Task: estimate the DFT (PBE) result for a neutral Co-on-Si antisite defect (next to 3 Co and 1 Ni) in NiCoVSi3 (#160) (24-atom cell, chemical potentials of the pure elements) (remark: doubtful: it includes the strain energy of another functional's geometry).
Answer: ΔEf 1.8 eV

Task: estimate the PBE+D3 result for a neutral Te monovacancy in hexagonal ZnTe (#186) (Zn-rich limit, 36-atom supercell) (remark: doubtful: it includes the strain energy of another functional's geometry).
Answer: ΔEf 2.6 eV

Task: estimate the SevenNet-l3i5 (machine-learned potential) result for a neutral O monovacancy (next to 1 Mg and 3 Zn) in ordered Mg0.5Zn0.5O (#156) (32-atom cell, chemical potentials of the pure elements).
Answer: ΔEf 4.7 eV

Q: What does DFT (PBEsol) give for a neutral Si vacancy (site 1 of 4) in Sn2Si4C5Ge (P3m1) (36-atom cell, from the pure elements)?
A: The ΔEf is -1.1 eV.

Task: estimate the DFT (PBE) result for a neutral C-on-Si antisite defect (site 4 of 4) in ordered Sn0.2Si0.8C (#160) (30-atom cell, chemical potentials of the pure elements) (remark: doubtful: it includes the strain energy of another functional's geometry).
Answer: ΔEf 3.8 eV

Task: estimate the DFT-LDA result for a neutral Se monovacancy (next to 1 Ti and 2 Zr) in a sheet of TiZrSe2Te2 (36-atom cell, chemical potentials of the pure elements) (remark: doubtful: it includes the strain energy of another functional's geometry).
Answer: ΔEf 3.0 eV

Q: What does DFT-LDA give for a neutral O monovacancy (next to 4 Ti) in Ti3Hf3N4O6 (#38) (48-atom cell, chemical potentials of the pure elements)?
A: The ΔEf is 5.5 eV.

Task: estimate the WC result for a neutral Ta monovacancy in TaZrB4 (#191) (24-atom cell, chemical potentials of the pure elements) (remark: doubtful: it includes the strain energy of another functional's geometry).
Answer: ΔEf 2.8 eV

Q: What does DFT (PBE) give for a neutral Ru-on-Ni antisite defect (next to 5 Mo and 3 Si) in Ni2RuMo3Si3 (#156) (36-atom cell, chemical potentials of the pure elements)?
A: The ΔEf is 0.3 eV.

Q: What does DFT (r2SCAN) give for a neutral S monovacancy (site 4 of 4) in Zn3S2Se (#8) (36-atom cell, chemical potentials of the pure elements) (remark: doubtful: it includes the strain energy of another functional's geometry)?
A: The ΔEf is 4.0 eV.

Task: estimate the DFT (PBEsol) result for a neutral Ge monovacancy (site 2 of 4) in ordered Ge0.8Si0.2 (#12) (Ge-rich limit, 30-atom supercell).
Answer: ΔEf 2.6 eV

Q: What does DFT (PBE) give for a neutral Al-on-Zn antisite defect in AlInZnS4 (#160) (28-atom cell, chemical potentials of the pure elements)?
A: The ΔEf is -0.2 eV.

Task: estimate the DFT (r2SCAN) result for a neutral P monovacancy in NbPS (#71) (30-atom cell, chemical potentials of the pure elements).
Answer: ΔEf 1.5 eV

Q: What does DFT (PBEsol) give for a neutral Hg-on-Zn antisite defect (site 2 of 3) in ordered Hg0.4Zn0.6S (#8) (30-atom cell, chemical potentials of the pure elements)?
A: The ΔEf is 1.2 eV.

Q: What does SevenNet-l3i5 (machine-learned potential) give for a neutral Ge monovacancy in Ag2GeS3 (#8) (36-atom cell, chemical potentials of the pure elements)?
A: The ΔEf is 1.8 eV.

Task: estimate the DFT (r2SCAN) result for a neutral Sb monovacancy (5-fold site) in Zr2CuSb3 (#115) (24-atom cell, chemical potentials of the pure elements) (remark: doubtful: it includes the strain energy of another functional's geometry).
Answer: ΔEf 2.6 eV